Calculated properties

| formula | symmetry | case | theory | result | lab value |
|---|---|---|---|---|---|
| VIr$_2$TaO$_8$ | Cmm2 | - | DFT (LDA) | calculated E$_g$ 0.3 eV | - |
| cubic cadmium telluride | - | - | GW (G0W0 from PBE) | calculated smallest valence-to-conduction band gap at the same k-point 1.202 eV | band gap = 1.45 eV (bulk) |
| ordered PdGe$_{0.5}$Si$_{0.5}$ | Pmc2$_1$ | under uniaxial strain of -1% in the [001] direction | MACE-MPA-0 (machine-learned potential) | atomic volume 15 Å^3/atom | - |
| TaWB$_2$ | R$\bar{3}$m | - | vdW-DF-cx | calculated E$_g$ 0.0 eV | - |
| ScLaAl$_2$O$_6$ | P$\bar{3}$m1 | - | MACE-MPA-0 (machine-learned potential) | compression modulus 154 GPa | - |
| B$_2$NP | P$\bar{6}$m2 | - | rev-vdW-DF2 | lowest optical-branch frequency at the BZ center (negative for an imaginary mode) -207.2 1/cm | - |
| ZnSnF$_6$ (zinc hexafluorostannate) | Pm | -4.5% biaxial strain parallel to (100) | PET-OMAD-S (machine-learned potential) | E$_{strained}$ − E$_{unstrained}$ 19.48 meV/atom; avg. in-plane stress (+ = tension) -4.332 GPa | - |
| CaMgOS | Cm | - | MACE-MPA-0+D3(BJ) (machine-learned potential) | elastic Debye temperature θ$_D$ 352.3 K | - |